First-principles data

Compound & Symmetry & System & Theory & Remark & Result \\
\hline
polar orthorhombic (Pca21) Hf0.5Zr0.5O2 with Al on 6.25% of the cation sites and Ta on 6.25% of the cation sites & - & (001) film at 0% biaxial strain, one quasi-random Hf14Zr14Al2Ta2O64 cell, uniform polarization reversal with the polar and spacer layers swapping roles & r2SCAN+rVV10 & not checked against measurements & ferroelectric switching barrier 47.7 meV per formula unit; ΔE(reversed − initial), same dopant site occupancy 10.2 meV per formula unit; switched charge density along c divided by two (P$_{s}$) 48.0 μC cm⁻² \\
PdCl$_{2}$(s) & Pnnm & etch reaction PdCl2(s) + Hhfac(g) → PdCl(hfac)(g) + HCl(g) & r2SCAN+rVV10 & - & overall reaction energy per atom removed 2.50 eV \\
sulfur at the Σ11 [1$\bar{1}$0](113) symmetrical tilt grain boundary in body-centered cubic molybdenum & - & interstitial segregant, 1.01 atoms/nm² of boundary & PBEsol + Landauer transport & the same calculation in r2SCAN missed its lab check on pure metals' clean boundaries; may not be converged & solute-induced increase in specific grain boundary resistance -0.010 fΩ m²; AR 0.806 fΩ m²; mean probability of electron backscattering at the interface 50.4 %; Landauer conductance divided by cross-sectional area 0.6252 ×10¹⁵ S/m² \\
Rh(C2H4)2(acac) adsorbed on Rh(211) precovered with 4.5 Si per nm² & - & 1.78 nm² cell, acac: acetylacetonate & rev-vdW-DF2 & - & net Bader charge of the adsorbate -1.95 e; change in work function due to adsorption -0.92 eV; top harmonic vibrational frequency of the adsorbed species 3108 cm⁻¹ \\
single Cl atom on free-standing 1H-MoS$_{2}$ (monolayer), O_S substitutional defect on the upper face & - & where it lands from above & r2SCAN+rVV10 & - & height above the mid-plane of the sheet 3.87 Å; Bader net charge Q_Cl -0.32 e; on-site magnetic moment of Cl within the PAW radius 0.39 μB; minimum guest-to-sheet chlorine–sulfur distance r$_{min}$ 2.42 Å; max. atomic displacement (sheet) 0.04 Å; total magnetic moment 1 μB \\
O-covered Ir(111) (0.25 ML, fcc sites, 2×2) & - & surface Ir atom (bonded to H and 9 Ir; 1.2 Å below the adsorbate-free surface's top heavy atom) beside reacted SiH3(NEt2) (split into C4H11NSi (on Ir and O), OH (with O from the slab, with no bond to the surface) and H (on Ir)), surface coverage 0.98 nm⁻² & r2SCAN on r2SCAN+rVV10 geometries & other products may be lower & Bader effective charge of iridium in the ground state -0.03 e; q$_{Bader}$(Ir) with the core hole (hole charge included) -0.21 e \\
alpha-Al2O3 & R-3c & C on Al's site next to a vacancy of Al, in its lowest form at each charge & DD-r2SCAN & not checked against measurements & V$_{rel}$ (q = -2, E$_{F}$ = VBM) 5.8 Å3; ΔV$_{rel}$ (q = -2, E$_{F}$ = E$_{C}$) -10.3 Å3; sensitivity of the defect formation energy to biaxial tensile strain in the (001) plane, charge state -2, electron chemical potential at the VBM -174 meV/%; slope of defect formation energy vs. tensile strain, uniaxial stress along [100], charge -2, Fermi level at the valence band edge -61 meV/% \\
O interstitial near the amorphous HfO$_{2}$/amorphous In$_{2}$O$_{3}$ interface & - & 1.7 Å into the amorphous HfO2 from interface 2, bonded to 2 In + 1 O at charge +2, bonded to 2 Hf + 1 In at charge -2 & HSE06 & one site in one model; includes a wider rearrangement of the stack; the defect moves or rebonds away from this site; not converged with the cell's size; this method missed its lab check; includes rebonding & mass-weighted displacement ΔQ between charge states 0 and -2 35.4 amu^½ Å \\
clean m-HfO$_{2}$(001) & - & surface O atom (bonded to 2 Hf, and to O of the adsorbate; 0.3 Å below the adsorbate-free surface's top heavy atom) beside adsorbed atomic O, surface coverage 0.95 nm⁻² & PBEsol ΔSCF on r2SCAN+rVV10 geometries & its lab check passed, but had no case like this; the surface is metastable, as it has a lower form; less sure, as electrons probably drifted into a level that the hole pulls down & O 1s BE (vs. E$_{vac}$ of the adsorbate-free surface, one-point calibration to experiment) 537.91 eV; ΔBE(O 1s) vs. the substrate peak 1.73 eV \\
hexagonal AlCTa$_{2}$ & P6$_{3}$/mmc & vacancy-mediated Fe diffusion, substitutional on the Al site, paired with V_Al & r2SCAN & this method missed its lab check; diffusion in real samples may be far faster & equilibrium-vacancy diffusion activation energy with μ_Al set to bulk Al 3.89 eV \\
tetragonal zirconium orthosilicate & I4$_{1}$/amd & substitutional Mo impurity at the Si site ($\mathrm{Mo_{Si}}$) & HSE06 & a charge may not be stable; the carriers may be the host's own & lowest stable defect charge state -4 e \\
cubic boron arsenide & F$\bar{4}$3m & substitutional Ta impurity at the B site ($\mathrm{Ta_{B}}$) & DD-RSH-CAM & unreliable, as a larger cell changes the relaxation energy greatly & reorganization energy for electron capture by the q = +1 defect 0.08 eV \\